DFT results

Task: estimate the r²SCAN result for an O atom (neighbours Ga at 1.93 Å (which has 4 O), Ga at 1.93 Å (4 O), Zn at 2.08 Å (3 O), Zn at 2.23 Å (4 O); 4.88 Å from the defect) at an O vacancy holding one H (charge 0; as H on metal; the missing O was bonded to 1 Ga and 3 Zn; nearest metals Ga at 1.7 Å, Zn at 2.0 Å, Zn at 2.8 Å, Zn at 3.1 Å and Ga at 3.5 Å) in amorphous Ga-Zn oxide (Ga:Zn = 1:2) (remark: a learned potential made the glass; the structure isn't a minimum in HSE06; it may ionize in a larger cell; this form is never the stable one in HSE06).
Answer: net s spin on the atom (in its PAW sphere) 0.011 electrons and net p spin on the atom (in its PAW sphere) 0.034 electrons

Q: What does HSE06 on r2SCAN geometries give for an In atom (neighbours O at 2.05, 2.10, 2.21, 2.24, 2.25 and 2.50 Å; nearest metal Ga at 3.08 Å; 5.94 Å from the defect) at an O vacancy with one H 2.5 Å away (charge 0; as H on metal; the missing O was bonded to 1 In, 1 Ga and 1 Zn; the metals nearest to the vacant site are In at 2.0 Å, Zn at 2.2 Å, In at 2.6 Å, Ga at 3.1 Å and Zn at 3.1 Å) in InGaZnO$_{4}$ (amorphous, low density, 5.24 g/cm³) (remark: a learned potential made the glass; this form is never the stable one in HSE06)?
A: The net s spin on the atom (in its PAW sphere) is 0.001 electrons, the net p spin on the atom (in its PAW sphere) is 0.000 electrons and the net d spin on the atom (in its PAW sphere) is 0.000 electrons.

Q: What does HSE06 on r2SCAN geometries give for an O atom (neighbours Ga at 1.99 Å (which has 6 O), Ga at 2.01 Å (4 O), Zn at 2.08 Å (4 O), Ga at 2.17 Å (5 O); 2.62 Å from the defect) at an O vacancy (charge +1; the missing O was bonded to 2 Ga and 1 Zn; nearest metals Ga at 1.7 Å, Ga at 1.8 Å, Zn at 2.1 Å, Zn at 3.1 Å and Ga at 3.3 Å) in amorphous Ga-Zn oxide (Ga:Zn = 2:1) (remark: a learned potential made the glass; this form is never the stable one in HSE06)?
A: The net s spin on the atom (in its PAW sphere) is 0.010 electrons and the net p spin on the atom (in its PAW sphere) is 0.090 electrons.